Compound	System	Functional	Remark	Reacting H-Cl distance at the transition state [Å]	Reacting Mo-O distance at the transition state [Å]	Reacting O-H distance at the transition state [Å]	Reacting Mo-Cl distance at the transition state [Å]
a-SiO2 with a surface OH coverage of 4.1 per nm²	reaction O-H* + MoOCl4 → O-MoOCl3* + HCl at a full inhibitor layer of ethanol (bound by EtOH + OH* → C2H5O* + H2O; 3.4 per nm²), 1.45 nm² supercell	r2SCAN+rVV10	one patch of a glass that a learned potential made; the slab has a lower form	1.49	2.08	1.31	2.72